Calculated properties

DFT-r2SCAN gives an Au$_{Mg}$ center in CuLa$_4$Mg (P4/mmm) (11.1% Au-doped) a density of states N(E) averaged over approximately E$_F$ ± 0.4 eV of 1.201 states/eV per atom.
DFT-r2SCAN gives an As$_{Sn}$ center in SnCu$_4$Sb (F-43m) (substituted fraction x = 1/4) a density of states N(E) averaged over approximately E$_F$ ± 0.4 eV of 0.335 states/eV per atom.
DFT-PBEsol gives Ir$_3$NiMo$_2$Hg$_2$ (I4mm) a density of states N(E) averaged over approximately E$_F$ ± 0.4 eV of 0.593 states/eV per atom, a VRH shear modulus G of 88.46 GPa, an E$_{Hill}$ of 234.5 GPa, an ω$_{max}$(Γ) of the simulation cell of 243.8 1/cm, a mixing energy relative to HgMoIr$_2$ and HgMoNi$_2$ in the P4/mmm structure of 0.505 meV per atom and a Poisson's ratio (Hill) of 0.326.
DFT (LDA) predicts that NiIr$_4$Ca$_2$P$_3$ (P-4m2) has a density of states N(E) averaged over approximately E$_F$ ± 0.4 eV of 0.556 states/eV per atom.
optB88-vdW gives a Mo$_{Nb}$ center (6-fold site) in Nb$_3$B$_2$ (P4/mbm) (substituted fraction x = 1/18) a density of states N(E) averaged over approximately E$_F$ ± 0.4 eV of 0.311 states/eV per atom.
DFT-r2SCAN predicts that a neutral Bi interstitial in HfPd9Bi2 (P4/mmm) (24-atom cell) has a density of states N(E) averaged over approximately E$_F$ ± 0.4 eV of 0.331 states/eV per atom.
r2SCAN+SOC gives Sn$_2$NiY$_6$ (P-62m) a density of states N(E) averaged over approximately E$_F$ ± 0.4 eV of 1.231 states/eV per atom.
BEEF-vdW gives BiIn$_2$LiSe$_2$ (I-4m2) (remark: doubtful) a density of states N(E) averaged over approximately E$_F$ ± 0.4 eV of 0.120 states/eV per atom.
optB88-vdW predicts that AlZr$_3$N$_2$ (P6$_3$/mmc) has a density of states N(E) averaged over approximately E$_F$ ± 0.4 eV of 0.453 states/eV per atom.
PBEsol+D3(BJ) gives a Cd$_{Zn}$ center in Zn$_3$MgCa$_2$ (R-3m) (substituted fraction x = 1/12) a density of states N(E) averaged over approximately E$_F$ ± 0.4 eV of 0.595 states/eV per atom.
DFT-PBEsol predicts that Ag$_5$IrSc$_6$ (C2/m) has a density of states N(E) averaged over approximately E$_F$ ± 0.4 eV of 0.820 states/eV per atom.
HSE12 predicts that Ag$_2$Mg$_3$Sr (P6/mmm) has a density of states N(E) averaged over approximately E$_F$ ± 0.4 eV of 0.417 states/eV per atom.
DFT-r2SCAN gives Ca2TaPt3Ge4 (P-4m2) a density of states N(E) averaged over approximately E$_F$ ± 0.4 eV of 0.380 states/eV per atom.
DFT-PBEsol predicts that a neutral V$_{N}$ center (site 4 of 6) in AlGa$_3$N$_3$As (Pm) (32-site supercell) has a density of states N(E) averaged over approximately E$_F$ ± 0.4 eV of 0.089 states/eV per atom.
DFT-r2SCAN predicts that ScNi5Ga7 (Imm2) (remark: doubtful: the average over energy may be far from the value at the Fermi level itself, and can even change the other way) has a density of states N(E) averaged over approximately E$_F$ ± 0.4 eV of 0.470 states/eV per atom.
HISS predicts that Pb substituting for In (12-fold site) in Rh5In6 (Immm) (16.7% Pb) has a density of states N(E) averaged over approximately E$_F$ ± 0.4 eV of 0.300 states/eV per atom.